Calculations on atomic Al adlayer on Ir(111) (cell cross-section 1.03 nm^2) with rev-vdW-DF2 yield a φ (coverage 7.8 nm⁻²) of 4.50 eV, a q_Bader per adsorbate (average, 7.8 nm⁻²) of 1.14 e, a φ (coverage 9.7 nm⁻²) of 4.55 eV, a q_Bader per adsorbate (average, 9.7 nm⁻²) of 1.10 e, a φ (coverage 11.6 nm⁻²) of 4.60 eV and a q_Bader per adsorbate (average, 11.6 nm⁻²) of 1.05 e. With rev-vdW-DF2, we obtain for CH(ads) on Ru(10-11) (cell cross-section 0.93 nm^2) a φ (coverage 9.7 nm⁻²) of 4.38 eV, a q_Bader per adsorbate (average, 9.7 nm⁻²) of -0.50 e, a φ (coverage 11.9 nm⁻²) of 4.15 eV, a q_Bader per adsorbate (average, 11.9 nm⁻²) of -0.45 e, a φ (coverage 15.1 nm⁻²) of 3.85 eV and a q_Bader per adsorbate (average, 15.1 nm⁻²) of -0.42 e. With RPBE on rescaled r2SCAN geometries, we obtain for a free-standing 0.95 nm diameter [110] nanowire of WSi2 [I4/mmm] (24 atoms per unit cell, composition W8Si16) (remark: this method missed its lab check on elements' work functions; partly reconstructed from the ideal cut) a workfunction ϕ of 4.24 eV. Calculations on a free-standing 1.18 nm thick (111) film of Mo [Im-3m] (13 ML thick) with PBEsol on rescaled r2SCAN geometries (remark: this method missed its lab check on elements' work functions) yield a workfunction ϕ of 3.99 eV.